binary-encounter-Bethe (BEB) theory on Hartree-Fock orbitals with an ωB97M-V threshold run on gaseous HNO3, name: nitric acid (remark: not checked against measurements) finished: total electron ionization cross section at 15 eV = 0.175 Å²
binary-encounter-Bethe (BEB) theory on G0W0 levels//ωB97X-D3(BJ) run on gaseous MoOF4, name: tetrafluorooxomolybdenum (remark: not checked against measurements) finished: total electron ionization cross section at 15 eV = 0.0243 Å², total electron ionization cross section at 20 eV = 1.35 Å², total electron ionization cross section at 30 eV = 4.36 Å², total electron ionization cross section at 50 eV = 7.63 Å², total electron ionization cross section at 70 eV = 9.08 Å², total electron ionization cross section at 100 eV = 9.81 Å²